Relaxed structures from a DFT study of the reaction Ru(CH3)Cp(CO)2* → Ru(CH3)Cp(CO)* + CO* on Ru(0001) precovered with 6.3 CH3 per nm²

They can include metastable forms and reference structures, such as a clean host or a free molecule. Learned potentials proposed many of the starting structures, and made any amorphous part.

A slab (C10H30Ru100), relaxed in rev-vdW-DF2 with the first 50 atoms held:
140
Lattice="13.5531 0 0 -6.7765 11.7373 0 0 0 25" pbc="T T F"
Ru 0 1.565 6
Ru 2.711 1.565 6
Ru 5.421 1.565 6
Ru 8.132 1.565 6
Ru 10.842 1.565 6
Ru -1.355 3.912 6
Ru 1.355 3.912 6
Ru 4.066 3.912 6
Ru 6.777 3.912 6
Ru 9.487 3.912 6
Ru -2.711 6.26 6
Ru 0 6.26 6
Ru 2.711 6.26 6
Ru 5.421 6.26 6
Ru 8.132 6.26 6
Ru -4.066 8.607 6
Ru -1.355 8.607 6
Ru 1.355 8.607 6
Ru 4.066 8.607 6
Ru 6.776 8.607 6
Ru -5.421 10.955 6
Ru -2.711 10.955 6
Ru 0 10.955 6
Ru 2.711 10.955 6
Ru 5.421 10.955 6
Ru 1.355 0.782 8.138
Ru 4.066 0.782 8.138
Ru 6.777 0.782 8.138
Ru 9.487 0.782 8.138
Ru 12.198 0.782 8.138
Ru 0 3.13 8.138
Ru 2.711 3.13 8.138
Ru 5.421 3.13 8.138
Ru 8.132 3.13 8.138
Ru 10.843 3.13 8.138
Ru -1.355 5.477 8.138
Ru 1.355 5.477 8.138
Ru 4.066 5.477 8.138
Ru 6.777 5.477 8.138
Ru 9.487 5.477 8.138
Ru -2.711 7.825 8.138
Ru 0 7.825 8.138
Ru 2.711 7.825 8.138
Ru 5.421 7.825 8.138
Ru 8.132 7.825 8.138
Ru -4.066 10.172 8.138
Ru -1.355 10.172 8.138
Ru 1.355 10.172 8.138
Ru 4.066 10.172 8.138
Ru 6.777 10.172 8.138
Ru 0.001 1.56 10.257
Ru 2.709 1.578 10.272
Ru 5.415 1.562 10.264
Ru 8.139 1.563 10.266
Ru 10.843 1.577 10.272
Ru -1.368 3.903 10.268
Ru 1.367 3.904 10.27
Ru 4.057 3.91 10.266
Ru 6.777 3.928 10.277
Ru 9.497 3.909 10.265
Ru -2.71 6.258 10.262
Ru 0 6.276 10.271
Ru 2.71 6.257 10.261
Ru 5.434 6.256 10.276
Ru 8.118 6.255 10.275
Ru -4.07 8.614 10.278
Ru -1.345 8.606 10.264
Ru 1.346 8.608 10.263
Ru 4.072 8.614 10.278
Ru 6.776 8.612 10.261
Ru -5.431 10.95 10.283
Ru 0.001 10.941 10.264
Ru 5.43 10.948 10.284
Ru -2.708 10.952 10.259
Ru 2.707 10.952 10.259
Ru 4.048 0.741 12.345
Ru 9.508 0.739 12.347
Ru 1.321 0.772 12.32
Ru 6.776 0.817 12.324
Ru 12.235 0.771 12.321
Ru 0.001 3.142 12.334
Ru 5.451 3.1 12.323
Ru 8.107 3.104 12.325
Ru -1.313 5.449 12.33
Ru 1.317 5.451 12.331
Ru 4.055 5.511 12.333
Ru 9.498 5.511 12.333
Ru -2.733 7.796 12.325
Ru 2.738 7.795 12.324
Ru 5.392 7.826 12.349
Ru 8.168 7.824 12.347
Ru -1.379 10.184 12.349
Ru 1.38 10.181 12.349
Ru 6.776 10.181 12.338
Ru 2.74 3.104 12.394
Ru 10.817 3.103 12.393
Ru 6.777 5.476 12.397
Ru 0.001 7.866 12.393
Ru -4.068 10.202 12.36
Ru 4.067 10.201 12.36
C 0.003 4.685 14.033
C 6.779 2.263 14.06
C -3.997 7.071 14.054
C 4 7.072 14.054
C -2.733 10.942 14.073
C 2.722 10.937 14.074
H 4.032 0.217 14.544
H 9.509 0.214 14.541
H 6.782 1.222 14.482
H 5.891 2.774 14.499
H 7.673 2.774 14.492
C 2.821 2.928 14.538
C 10.744 2.926 14.537
H 0.005 3.65 14.464
H -0.892 5.201 14.469
H 0.896 5.205 14.469
C 6.776 5.459 14.544
H 4.01 6.038 14.485
H 9.547 6.038 14.485
H -3.106 7.585 14.497
H 3.112 7.586 14.502
H 4.9 7.594 14.475
H 8.659 7.594 14.478
C 0.002 7.991 14.543
H -3.644 10.416 14.474
H -1.849 10.406 14.504
H 1.837 10.403 14.504
H 3.632 10.412 14.477
H 1.992 2.296 14.898
H 11.579 2.303 14.896
H 3.762 2.498 14.911
H 9.807 2.487 14.912
H 5.885 4.942 14.932
H 7.667 4.941 14.931
H 6.777 6.485 14.941
H -0.023 9.03 14.908
H 2.714 3.934 14.977
H 10.843 3.933 14.975
H -0.877 7.468 14.951
H 0.905 7.511 14.951
